DFT results

r2SCAN run on Tc4VSi3 (space group I4/mcm), (321) surface plane finished: work function Φ = 4.74 eV